When a (121) slab of orthorhombic Ti3Ni4Si4 (Immm, #71) (nonmagnetic calculation) is calculated with DFT (r2SCAN), the surface energy γ is 1.97 J/m2.

When a (100) slab of tetragonal ordered Mg0.5Cd0.5GeAs2 (I-4, #82) is calculated with r2SCAN+rVV10, the surface energy γ is 0.86 J/m2.

When a (110) slab of orthorhombic Fe3Pd8 (Cmmm, #65) is calculated with DFT (r2SCAN), the surface energy γ is 1.88 J/m2.

We ran r2SCAN+rVV10 on the (0001) surface of TaHSe (P-3m1) and found that its surface energy γ is 0.19 J/m2.

We ran r2SCAN+rVV10 on a (10-10) slab of hexagonal Sc5Pb3 (P63/mcm, #193) and found that its surface energy γ is 1.33 J/m2.

We ran r2SCAN+rVV10 on a (100) slab of monoclinic FeNbSe3 (P21/m, #11) and found that its surface energy γ is 0.18 J/m2.

We ran DFT (r2SCAN) on a (10-10) slab of hexagonal YRh5 (P6/mmm, #191) and found that its surface energy γ is 1.92 J/m2.

When the (211) surface of Ra3GeO5 (I4/mcm) is calculated with DFT (r2SCAN) (remark: may be polar), the surface energy γ is 1.07 J/m2.

When a (100) slab of tetragonal Hf2ZrGe2 (P4/mbm, #127) is calculated with DFT (r2SCAN), the surface energy γ is 1.97 J/m2.

We ran DFT (r2SCAN) on the (100) surface of NdMn4Si2 (P42/mnm) and found that its surface energy γ is 1.81 J/m2.

When the (001) surface of BiSnSe2Br (Pnma) is calculated with r2SCAN+rVV10, the surface energy γ is 0.15 J/m2.

We ran r2SCAN+rVV10 on a (023) slab of monoclinic ordered Sc0.125Al0.875N (Cm, #8) and found that its surface energy γ is 2.39 J/m2.

We ran r2SCAN+rVV10 on the (11-20) surface of ZnAl4As4Se (R3m) and found that its surface energy γ is 0.89 J/m2.

We ran DFT (r2SCAN) on a (010) slab of triclinic KAg15Ga16Se24S8 (P1, #1) and found that its surface energy γ is 0.48 J/m2.

When the (112) surface of TaGa3 (I4/mmm) is calculated with DFT (LDA), the surface energy γ is 1.43 J/m2.

When a (10-10) slab of trigonal Ti2Nb3Mo4 (P-3m1, #164) is calculated with DFT (r2SCAN), the surface energy γ is 2.72 J/m2.

When the (101) surface of AgMg2AlTe4 (I-42m) is calculated with DFT (r2SCAN), the surface energy γ is 0.40 J/m2.

When a (310) slab of monoclinic La2HgO2S2 (C2/m, #12) is calculated with DFT (r2SCAN), the surface energy γ is 0.60 J/m2.

We ran DFT (r2SCAN) on a (114) slab of tetragonal Li3CuAg4 (I4/mmm, #139) and found that its surface energy γ is 0.80 J/m2.

When a (0001) slab of rhombohedral LiMg2IO6 (R3, #146) is calculated with DFT (r2SCAN) (remark: may be polar), the surface energy γ is 1.00 J/m2.

We ran DFT (r2SCAN) on the (111) surface of TaVNi (Amm2) (no spin) and found that its surface energy γ is 2.96 J/m2.

When a (01-2) slab of triclinic Ag4SnSe5 (P-1, #2) is calculated with r2SCAN+rVV10, the surface energy γ is 0.30 J/m2.

When the (113) surface of Sc3HfSi8 (Pmm2) is calculated with DFT (r2SCAN), the surface energy γ is 1.47 J/m2.

When a (120) slab of trigonal Sr24CrHf5O36 (P-3, #147) is calculated with DFT (r2SCAN), the surface energy γ is 0.86 J/m2.